Calculations on a slab cut parallel to the (10-10) plane of Ti2WO6 (~13 Å thick, indexed on the ordered crystal's axes, outermost Ti replaced by Mo) with r2SCAN meta-GGA yield a density of states within about 0.2 eV of the Fermi energy of 0.391 states/eV per atom, a spin polarisation in the vicinity of the Fermi level of 37.16 % and a largest local spin magnetic moment μ_spin of 0.733 μ_B.

With HSE03, we obtain for a CuRuCaSi2(100) slab (I-4m2, tetragonal) (t_film = 8.0 Å) a density of states within about 0.2 eV of the Fermi energy of 0.459 states/eV per atom.